compound	symmetry	functional	remark	formation energy [eV per atom]	lab value
V3Si	P63/mmc	r2SCAN	-	-0.3	V3Si (cubic, Pm-3n): formation enthalpy = -150.7 kJ/mol
ordered AlAs$_{0.5}$Sb$_{0.5}$	R3m	PBE+D3(BJ)	-	-0.2	-
RuCoNiSi$_6$	Imm2	LAK	doubtful: it includes the strain energy of another functional's geometry	-0.2	-
GaAlPSb	R3m	PET-OMat-S+D3(BJ) (machine-learned potential)	-	-0.2	-
TaZrTi$_2$O$_8$	Cmm2	SevenNet-0 (machine-learned potential)	-	-3.1	-
4H-SrMnO$_3$	P6$_3$/mmc	PBEsol	not the ground state	-2.4	-
TaW$_5$	Cmmm	SCAN	doubtful: it includes the strain energy of another functional's geometry	0.0	-
La$_2$LuAlO$_6$	C2/m	MACE-MPA-0+D3(BJ) (machine-learned potential)	-	-3.7	-
alpha-quartz SiO2	P3221	vdW-DF	-	-2.7	formation enthalpy = -910.94 kJ/mol (alpha quartz)
La$_2$AgGe$_3$Si$_3$	Amm2	revPBE	-	-0.3	-
LiScRu$_2$O$_6$	I$\bar{4}$2m	optB86b-vdW	doubtful: it includes the strain energy of another functional's geometry	-1.8	-
ordered Hg$_{0.5}$Zn$_{0.5}$S	P3m1	PBE	doubtful: it includes the strain energy of another functional's geometry	-0.4	-